Computed values

crystal & space group & theory & result \\
\hline
Al$_2$Te$_2$Se & No. 44 & r²SCAN+rVV10 for the defects, against the other code's G0W0 band edges & p-type pinning energy E$_{pin}$(p) − E$_{VBM}$(G₀W₀) 0.85 eV \\
Hg2GeSe4 & I-4 & r²SCAN+rVV10 for the defects, against the other code's G0W0 band edges & p-type pinning energy E$_{pin}$(p) − E$_{VBM}$(G₀W₀) 0.77 eV; n-type doping limit below the G0W0 CBM -0.70 eV \\